{"compound": "MoCl₄* on Mo(321)", "method": "detailed balance with unit sticking on r²SCAN+rVV10//rev-vdW-DF2", "remark": "the same calculation in rev-vdW-DF2 missed its lab check on binding energies; some starts fell apart, so it may be short-lived", "log10 of the desorption rate constant in s⁻¹ (200 °C)": -47.5, "log10 of the desorption rate constant in s⁻¹ (300 °C)": -36.1, "log10 of the desorption rate constant in s⁻¹ (400 °C)": -28.2}